Compound; System; Functional; Remark; Initial-state Ga 1s binding energy relative to the average for gallium in the defect-free film [eV]; Initial-state Ga 1s core-level binding energy shift relative to the same atom in the defect-free structure [eV]
low-density amorphous InGaZnO₄ (4.75 g/cm³); "Ga atom (bonded to 5 O; 3.94 Å from the defect) at interstitial H (charge -1; as a hydroxyl; nearest metals Ga at 2.4 Å, Zn at 2.6 Å, In at 2.6 Å, Ga at 3.0 Å and Ga at 3.1 Å)"; r2SCAN meta-GGA; "not checked against measurements; a learned potential made the glass; metals trap two of the electrons, and in HSE06 such forms are almost never as stable as charge +1; includes a lasting rearrangement of the glass; without the cell's charged background, about 0.2 eV higher per unit of positive charge; with the core hole its sign may differ"; -0.47; -0.01